DFT results

hexagonal NaLiS₂ (sodium lithium sulfide) (space group P6₃/mmc, #194), -0.8% uniaxial strain along [1-100] / PBE / m_e*: 0.38 mₑ
monoclinic wolframite NbScO₄ / PBEsol / m_e*: 1.67 mₑ